{"formula": "ordered Hf₀.₅Zr₀.₅O₂", "sg": "P-1, No. 2", "case": "Al-on-Hf substitution, growth conditions most conducive to defect formation", "xc": "r²SCAN with HSE06 band edges", "defect formation energy with E_F halfway between the VBM and CBM [eV]": 1.10}
{"formula": "PtCoFe₆", "sg": "R-3m, No. 166", "xc": "r2SCAN meta-GGA", "EFG V_zz (Pt) [×10²¹ V/m²]": -1.07, "EFG asymmetry parameter η at the Pt site": 0.00}
{"formula": "Ag2CuPO4", "sg": "P1", "xc": "r2SCAN meta-GGA", "root-mean-square displacement of silver atoms along a at 298 K [Å]": 0.128, "√⟨u_b²⟩ of Ag at 298 K [Å]": 0.134, "rms vibrational amplitude of silver in the c direction at 298 K [Å]": 0.137, "root-mean-square displacement of copper atoms along a at 298 K [Å]": 0.107, "√⟨u_b²⟩ of Cu at 298 K [Å]": 0.110, "rms vibrational amplitude of copper in the c direction at 298 K [Å]": 0.121}
{"formula": "MnEuKO₃", "sg": "Cmcm, No. 63", "xc": "r²SCAN+U shifted to the HSE06 gap", "refractive index n (λ = 589 nm)": 0.77}
{"formula": "wurtzite GaN", "sg": "P63mc", "case": "Ga on N's site", "xc": "r²SCAN with HSE06 band edges", "E(2+/+) - E_VBM [eV]": 1.41, "E_CBM - E(2+/+) [eV]": 1.79, "E(+/0) - E_VBM [eV]": 1.89, "E_CBM - E(+/0) [eV]": 1.31, "E_CBM - E(0/-) [eV]": 0.56}
{"formula": "In₈Ba₈O₁₉", "sg": "Cm, No. 8", "case": "F-on-O substitution, 4b lattice site, (x, y, z) = (0.28, 0.39, 0.22), growth limit where this defect forms most easily", "xc": "r²SCAN with HSE06 band edges", "remark": "further charges may be stable", "defect formation energy with E_F halfway between the VBM and CBM [eV]": 0.23}
{"formula": "BaAuAl", "sg": "P4/nmm", "case": "197Au Mössbauer spectrum", "xc": "r2SCAN meta-GGA", "QS(Au) [mm/s]": 0.64, "EFG V_zz (Au) [×10²¹ V/m²]": 6.02, "EFG asymmetry parameter η at the Au site": 0.00}
{"formula": "Bi2Cu5B4O14", "sg": "P-1", "case": "at 300 K", "xc": "r2SCAN meta-GGA", "κ_lat [W/(m K)]": 2.3, "isotopically pure κ_ph [W/(m K)]": 2.4, "polycrystalline lattice thermal conductivity (100 nm grain size) [W/(m K)]": 1.9, "lattice component of thermal diffusivity [mm²/s]": 0.99, "mode-heat-capacity-weighted average anharmonic linewidth as a percentage of frequency": 2.3}
{"formula": "IrAuB", "sg": "Fddd", "xc": "r2SCAN meta-GGA", "EFG V_zz (Ir) [×10²¹ V/m²]": 5.32, "EFG asymmetry parameter η at the Ir site": 0.33, "magnitude of C_Q(Ir) [MHz]": 105, "highest zero-field quadrupole resonance frequency of the Ir nuclei [MHz]": 53.4, "EFG V_zz (Au) [×10²¹ V/m²]": 20.2, "EFG asymmetry parameter η at the Au site": 0.61}
{"formula": "AgIrBa₅", "sg": "C2/c, No. 15", "case": "recoil-free γ-ray resonance absorption by iridium-193", "xc": "r2SCAN meta-GGA", "QS(Ir) [mm/s]": -1.02, "EFG V_zz (Ir) [×10²¹ V/m²]": -6.19, "EFG asymmetry parameter η at the Ir site": 0.64}
{"formula": "ScWN3", "sg": "P21/m", "case": "W on Sc's site, in equilibrium with the phases into which the crystal would decompose", "xc": "r²SCAN with HSE06 band edges", "defect formation energy with E_F halfway between the VBM and CBM [eV]": 0.15}
{"formula": "Ni₈MnZr₃", "sg": "R3m, No. 160", "xc": "r²SCAN with spin–orbit coupling", "μ_orb of Mn (spins ∥ c) [μB]": 0.009, "Mn orbital moment for magnetization along the a axis [μB]": 0.014}
{"formula": "Ru₅Mn", "sg": "P-62m, No. 189", "xc": "r2SCAN meta-GGA", "mean spins by Hirshfeld partitioning (Mn) [μB]": 3.00}
{"formula": "CuIrMg", "sg": "Imma, No. 74", "xc": "r2SCAN meta-GGA", "EFG V_zz (Ir) [×10²¹ V/m²]": -26.6, "EFG asymmetry parameter η at the Ir site": 0.11}
{"formula": "AuPd₃O₆", "sg": "Cmmm, No. 65", "case": "recoil-free γ-ray resonance absorption by gold-197", "xc": "r2SCAN meta-GGA", "QS(Au) [mm/s]": -2.19, "EFG V_zz (Au) [×10²¹ V/m²]": -19.9, "EFG asymmetry parameter η at the Au site": 0.48}
{"formula": "In₂MgLa₄", "sg": "R-3m, No. 166", "xc": "r2SCAN meta-GGA", "AFM ordering temperature (T_N) [K]": 53, "T_MF [K]": 170, "Θ_CW [K]": 165}
{"formula": "gamma-AgI", "case": "r2SCAN+rVV10 optimized structure", "xc": "G0W0@r²SCAN", "calculated electronic band gap [eV]": 3.11, "experiment": "band gap 2.8 eV (zincblende)"}
{"formula": "Ir3Au2In8", "sg": "Cmmm", "case": "197Au Mössbauer spectrum", "xc": "r2SCAN meta-GGA", "QS(Au) [mm/s]": 0.44, "EFG V_zz (Au) [×10²¹ V/m²]": 4.18, "EFG asymmetry parameter η at the Au site": 0.06}
{"formula": "RhBiTeO₆", "sg": "P-31c, No. 163", "xc": "GW (G0W0@r²SCAN)", "calculated electronic band gap [eV]": 2.54}
{"formula": "Ga₆In₁₂Mg", "sg": "R-3, No. 148", "xc": "r2SCAN meta-GGA", "E_above_hull [meV atom⁻¹]": 91}
{"formula": "Ba10Bi7Sb3O30", "sg": "P-1", "case": "interstitial H, in the growth that favours it most", "xc": "r²SCAN with HSE06 band edges", "remark": "further charges may be stable", "E_f(q = +1, E_F = E_VBM) [eV]": 0.26}
{"formula": "TlPO₄", "sg": "Cmcm, No. 63", "case": "hole transport", "xc": "HSE06 with spin–orbit coupling", "Seebeck coefficient (1e+18 cm⁻³ doping, 600 K) [μV/K]": 724, "Seebeck coefficient (1e+19 cm⁻³ doping, 600 K) [μV/K]": 526, "Seebeck coefficient (1e+20 cm⁻³ doping, 600 K) [μV/K]": 330, "Seebeck coefficient (1e+21 cm⁻³ doping, 600 K) [μV/K]": 151}
{"formula": "Au₂Ba", "sg": "I4₁/amd, No. 141", "case": "recoil-free γ-ray resonance absorption by gold-197", "xc": "r2SCAN meta-GGA", "QS(Au) [mm/s]": 3.57, "EFG V_zz (Au) [×10²¹ V/m²]": 32.6, "EFG asymmetry parameter η at the Au site": 0.43}
{"formula": "Fr2PdI2Cl4", "sg": "I4/mmm", "xc": "r²SCAN+rVV10 shifted to the HSE06 gap", "589 nm absorption coefficient due to k-conserving transitions [per μm]": 45}